{"formula": "SSeTi", "case": "2D form", "xc": "PBE", "remark": "doubtful", "work function φ [eV]": 5.40}
{"formula": "trigonal C4PdPtRb4 (11-20)", "sg": "P-3m1, #164", "case": "5.3 Å film", "xc": "PBE0@PBE", "ionization potential [eV]": 2.55}
{"formula": "WMoTe4", "sg": "P-6m2", "case": "In substituting for Mo, 1 in 4", "xc": "PBE", "remark": "doubtful", "total magnetic moment per cell [μB]": 0.000, "largest local spin magnetic moment μ_spin [μB]": 0.000}
{"formula": "rhombohedral bismuth(III) telluride", "sg": "R-3m, #166", "case": "2D form, 2 layers", "xc": "HSE06@PBE", "electron affinity (EA) [eV]": 4.28, "observed": "Bi2Te3 (R-3m): electron affinity = 5.2 eV"}
{"formula": "rhombohedral B2MgO6Ti", "sg": "R-3, #148", "xc": "MACE-MPA-0 (machine-learned potential)", "elastic stiffness coefficient c44 [GPa]": 61.95, "Poisson's ratio (Voigt–Reuss–Hill average)": 0.258}
{"formula": "Ti3IrSi4", "sg": "Pm", "case": "Bi substituting for Si (site 4 of 4), 6.25% Bi", "xc": "LDA", "N(E) within ~0.4 eV of E_F [states/eV per atom]": 0.559}
{"formula": "trigonal ordered Hg0.5Zn0.5Se0.5Te0.5 (11-20)", "sg": "P3m1, #156", "case": "4.3 Å film", "xc": "rSCAN", "calculated smallest direct gap [eV]": 2.303}
{"formula": "cubic ordered Ba0.5Ca0.5SnO3", "sg": "Fm-3m, #225", "xc": "rigid-ion Morse (force field)", "Debye temperature (elastic) [K]": 535.5}
{"formula": "trigonal HfSeTe", "sg": "P3m1, #156", "case": "2D form, 2 layers", "xc": "MS2", "N(E) within ~0.2 eV of E_F [states/eV per atom]": 0.163}
{"formula": "orthorhombic ordered Sn0.25Ge0.25Si0.5O2", "sg": "Cmm2, #35", "xc": "rSCAN", "remark": "doubtful: it includes the strain energy of another functional's geometry", "E_f [eV/atom]": -2.26}
{"formula": "InGa7As8", "sg": "P1", "case": "Si substituting for As (site 5 of 8), 1 in 16", "xc": "PBEsol", "lattice parameter a [Å]": 4.007, "b [Å]": 7.750, "cell length c [Å]": 12.59, "average distance from the dopant site to its 4 nearest neighbors [Å]": 2.417, "ΔV/V (per-atom volumes) [%]": -0.314}
{"formula": "tetragonal AgLaPb5", "sg": "P4/mmm, #123", "xc": "PBEsol", "lattice parameter a [Å]": 5.008, "cell length c [Å]": 8.001}
{"formula": "monoclinic ordered W0.5Mo0.5O3", "sg": "Pm, #6", "case": "2D form, 1 layer", "xc": "rev-vdW-DF2", "remark": "doubtful", "electron affinity (EA) [eV]": 7.15}
{"formula": "VMnP", "sg": "P4/nmm", "case": "(100) surface, 6.9 Å film", "xc": "PET-OMat-S (machine-learned potential)", "surface formation energy [J/m²]": 2.10}
{"formula": "trigonal C2Mo3P4Ti3", "sg": "P-3m1, #164", "xc": "PBEsol", "N(E) within ~0.4 eV of E_F [states/eV per atom]": 0.427}
{"formula": "tetragonal niobium mononitride", "sg": "I4_1md, #109", "xc": "HSE06@PBE", "calculated smallest direct gap [eV]": 1.226}